[HSE06 ΔSCF] Al₂O₃ on (0001)-oriented Al₀.₂₅Ga₀.₇₅N, Al atom (bonded to 1 O at 1.76 Å, 2 N at 1.85 to 1.87 Å and 1 F at 1.91 Å; bonded to the added F; 0.8 Å into the Al0.25Ga0.75N from the interface at the Ga face (0001) of Al0.25Ga0.75N) at an N vacancy with added F (charge +2; 1.4 Å into the Al0.25Ga0.75N from the interface at the Ga face (0001) of Al0.25Ga0.75N) in a stack (remark: atoms' shifts narrowly missed their lab check; one small model of the interface; the glass has partly ordered; the frozen core made Al's shifts 12% off in test molecules): ΔBE(Al 2p) vs. the interior average of defect-free Al₀.₂₅Ga₀.₇₅N = 1.90 eV
[rev-vdW-DF2] the reaction Si2H6* → 2 SiH3* on Mo(321) precovered with 6.3 Br per nm², 1.11 nm² cell (remark: this method missed its lab check on clean surfaces' barriers; the layer rearranges into a higher form than its reference, and a lower one may exist; the barrier may be far too high, as the path may not begin at the reactant's lowest pose; only an estimate, as no saddle converged): reverse activation barrier from the separately adsorbed products = 3.04 eV
[r²SCAN+rVV10//rev-vdW-DF2] reaction IrCl(CO)3* → Ir(CO)3* + Cl* on Si-terminated IrSi(011) (axes b < a < c) precovered with 3.8 N(CH3)2 per nm², slab area 1.57 × 10⁻¹⁴ cm² per cell (remark: the same calculation in rev-vdW-DF2 missed its lab check on clean surfaces' barriers; it binds differently on the clean surface): ΔETS relative to the clean surface (gas-phase reference for both) = 0.33 eV
[HISS] rutile tin dioxide, Co substituting for Sn, μ_tot(q = +1) = 2 μB, μ_tot(q = 0) = 1 μB (remark: the spin is unsure; a lower electronic state was found; such values missed their lab check): emission bandwidth at 0 K for electron capture by a center of charge +1 = 0.52 eV
[B2GP-PLYP-D3(BJ)//ωB97X-D3(BJ)] gas-phase dissociative electron attachment e⁻ + BMe2(Me-amd) → BMe2 + Me-amd⁻, Me-amd: N,N'-dimethylacetamidinato (remark: not checked against measurements): thermochemical threshold at 0 K = 3.40 eV
[r²SCAN] amorphous ternary oxide containing indium and zinc in a mole ratio of 1 to 5, Zn atom (bonded to 4 O; 3.28 Å from the defect) at an O vacancy (charge +2; the missing O was bonded to 4 Zn; nearest metals Zn at 2.0 Å, Zn at 2.1 Å, Zn at 2.3 Å, Zn at 2.5 Å and Zn at 3.3 Å) (remark: such values missed their lab check; a learned potential made the glass; includes a lasting rearrangement of the glass; the sign means little, as η is near 1): C_Q (e²qQ/h) of ⁶⁷Zn = 12.7 MHz, EFG asymmetry parameter η = 0.97
[HSE06] W on Ga's site near the interface of amorphous Al2O3 on amorphous InGaZnO4, 0.6 Å into the amorphous InGaZnO4 from interface 2, at a site bonded to 5 O (remark: one site in one model; one charge is only metastable; the glass itself may hold the carrier; not converged with the cell's size; an unsure charge correction; includes rebonding): E − EV of amorphous InGaZnO₄ for the vertical +2 → +3 transition = 1.27 eV, Franck-Condon shift in the final state of the +2 → +3 charge transition = 1.71 eV, configuration coordinate displacement ΔQ for the +3/+2 transition = 19.4 amu^½ Å
[DD-PBE0 on HSE06 geometries] wurtzite aluminum nitride, Be substituting for Al neighboring Li substituting for Al, charge -1, spin 1, about C1 symmetry, nucleus: Al with 4 N at 1.87 to 1.91 Å, 4.64 Å from the atom with the most spin (remark: the isotropic part lacks core polarization): isotropic component of the aluminum-27 hyperfine interaction = -13.2 MHz, ²⁷Al anisotropic hyperfine constant b (A∥ = a + 2b) = 0.51 MHz